Calculated properties

We ran PBEsol on the (11-20) surface plane of Tl2TiF6 (P-3m1) (8.8 Å film) and found that its mean distance to the nearest neighbour is 2.060 Å, its distance between the film's outermost nuclei is 8.498 Å and its shortest distance between two atoms is 1.809 Å.
When the (010) surface plane of BAlN2 (Pmn2_1) (20.2 Å film) is calculated with PBEsol, the mean distance to the nearest neighbour is 1.637 Å, the distance between the film's outermost nuclei is 19.19 Å and the shortest distance between two atoms is 1.535 Å.
When the (100) surface of γ-Nb4N3 (I4/mmm) (10.9 Å film) is calculated with PBEsol, the mean distance to the nearest neighbour is 2.112 Å, the distance between the film's outermost nuclei is 9.051 Å and the shortest distance between two atoms is 2.036 Å.
When a sheet of WSTe (R3m) (2 layers) is calculated with PBE+D3(BJ), the mean distance to the nearest neighbour is 2.525 Å, the height between the outermost atoms is 9.955 Å and the mean spacing of the layers is 6.548 Å.